| compound | theory | remark | enthalpy barrier at 298 K with respect to the free reactants on the singlet potential energy surface [kJ mol⁻¹] |
|---|---|---|---|
| reaction TaCl5(g) + SiH4(g) → Ta(SiH3)Cl4(g) + HCl(g) | r²SCAN-D4//ωB97X-D3(BJ) | not checked against measurements | 136.6 |